Computed values

r2SCAN+rVV10 gives a Si atom (bonded to H and 3 N) of intact adsorbed SiH(NMe2)3 on fluorinated m-HfO2(-111) slab with 18.3 F atoms per nm² of surface (θ = 0.76 nm⁻²) (remark: the surface is metastable, as it has a lower form; a bond of the surface opens) a bonded Si–H distance of 1.47 angstrom, a min. Si-N bond distance of 1.70 angstrom, a maximum Si–N bond length of 1.80 angstrom and a Δz above the uppermost heavy atom of the adsorbate-free surface of 3.0 angstrom.
r2SCAN+rVV10 gives a surface Si atom (bonded to H and 3 Si; 2.9 Å below the adsorbate-free surface's top heavy atom) beside reacted HI (split into I (on Si) and H (on Si)) on Si(100)-(2×1) with every dimer capped by one OH and one H, the OH groups aligned on one side of the row (θ = 0.85 nm⁻²) (remark: the surface is metastable, as it has a lower form; other products may be lower) a bonded Si–H distance of 1.49 angstrom, a minimum Si–Si bond length of 2.33 angstrom and a longest Si–Si bond length of 2.36 angstrom.